Calculated properties

[transition-state theory on rev-vdW-DF2//r²SCAN+rVV10] hydroxylated alpha-Al2O3 (0001) surface with 15.3 bridging OH groups per square nanometre, reaction Co(CO)3(NO) → Co(CO)2(NO)* + CO (neutral ligand's displacement), 1.37 nm² surface cell (remark: not checked against measurements): log10 of the rate constant in s⁻¹ from the adsorbed state at 300 °C = 2.0, log10 of the rate constant in s⁻¹ from the adsorbed state at 400 °C = 3.7
[r²SCAN molecular dynamics] rearranged amorphous Si3N4 with NH2 and NH groups, one impact of a neutral 25 eV Cl atom, 0 K slab, normal-incidence trajectory whose line lies 1.12 Å from N 4.2 Å under the top and 0.41 Å from Si 5.2 Å under the top (remark: not checked against measurements; one trajectory, not a mean; a learned potential made the glass): relaxed depth of the retained Cl below the topmost host atom (negative if above) = 1.3 Å, distance from the Cl that stays to the nearest H atom (after relaxing) = 2.25 Å, number of the slab's bonds left broken between the atoms that remain, after relaxing = 0.00, new-bond count of the slab between retained atoms, after relaxing = 0.00